Computed values

[r2SCAN] amorphous InGaZnO4 (cooled at 270 K/ps), In atom (bonded to 5 O; 3.97 Å from the defect) at an O vacancy (charge 0; the missing O was bonded to 1 In, 1 Ga and 1 Zn; nearest metals Zn at 1.3 Å, Ga at 2.0 Å, In at 2.4 Å, Ga at 3.2 Å and Ga at 3.5 Å) (remark: such values missed their lab check, which had only other elements; a learned potential made the glass): C_Q(¹¹⁵In) = 299 MHz, asymmetry ηQ of the quadrupole coupling tensor = 0.59
[r2SCAN with semicore states] amorphous 3:1:2 indium-gallium-zinc oxide, In atom (bonded to 5 O at 1.99 to 2.24 Å), non-defective cell, melt-quench realization 1 (remark: such values missed their lab check, which had only other elements; a learned potential made the glass): C_Q(¹¹⁵In) = -289 MHz
[HSE06 on r2SCAN geometries] amorphous 10:1:1 indium-gallium-zinc oxide, In atom (bonded to 4 O and 1 H; to 5 O without the defect; 1.98 Å from the defect) at an O vacancy holding one H (charge -1; as H on metal; the missing O was bonded to 3 In; nearest metals In at 2.1 Å, In at 2.2 Å, In at 2.3 Å, In at 2.6 Å and In at 3.6 Å) (remark: such values missed their lab check, which had only other elements; a learned potential made the glass; it may ionize in a larger cell; metals trap two of the electrons, and in HSE06 such forms are almost never as stable as charge +1): C_Q(¹¹⁵In) = 253 MHz
[LAK on r2SCAN geometries] amorphous form of In2O3, In atom (bonded to 7 O; 3.72 Å from the defect) at an O vacancy (charge 0; the missing O was bonded to 3 In; nearest metals In at 1.8 Å, In at 1.8 Å, In at 2.5 Å, In at 3.4 Å and In at 3.7 Å) (remark: such values missed their lab check, which had only other elements; a learned potential made the glass): C_Q(¹¹⁵In) = -85 MHz